We ran BEEF-vdW on rev-vdW-DF2 geometries on an ordered monolayer of the sulfonic acid C12H26O3S (R-SO3H → RSO3* + ½ H2, R = dodecyl) on adsorbate-free Ni(111) surface (4.81 molecules per nm², 1 per cell) (remark: this kind of calculation missed its lab check; such changes were mostly too negative) and found that its work function shift relative to the uncoated surface is -0.30 eV.
We ran BEEF-vdW on rev-vdW-DF2 geometries on an ordered monolayer of the alcohol C4H10O (R-OH → RO* + H*, R = butyl, H* on a surface anion) on bare rutile TiO2(110) (3.49 molecules per nm², 2 per cell) (remark: this kind of calculation missed its lab check; sensitive to the slab's thickness; such changes were mostly too negative; protons moved, so the layer isn't quite the equation's product) and found that its vacuum level shift ΔE_vac on coating, excluding band bending is -1.57 eV.
We ran r²SCAN+rVV10 on rev-vdW-DF2 geometries on an ordered monolayer of the phosphonic acid C8H19O3P (R-PO(OH)2 → RPO3* + H2, R = octyl) on bare Al(111) (4.15 molecules per nm², 2 per cell) (remark: this kind of calculation missed its lab check; such changes were mostly too negative; a thicker slab binds a little more weakly) and found that its work function shift relative to the uncoated surface is -1.20 eV.
We ran optB88-vdW on rev-vdW-DF2 geometries on an ordered monolayer of the phosphonic acid C12H11O3P (R-PO(OH)2 → RPO3H* + ½ H2, R = biphenyl-4-yl) on adsorbate-free Pt(111) surface (3.75 molecules per nm², 1 per cell) (remark: this kind of calculation missed its lab check; such changes were mostly too negative; noisy by about 0.05 eV) and found that its work function shift relative to the uncoated surface is -1.98 eV.